[DFT-HSE06] tetragonal Sn4S5 (tin sulfide) (space group No. 87), -1.2% biaxial strain in the (110) plane: computed energy band gap = 0.0 eV